## InCuFe2S4 in I-42m
PBEsol+DMFT results
largest paramagnetic-state d-shell local moment at long times: 2.879 μB
maximum equal-time d-shell moment: 3.026 μB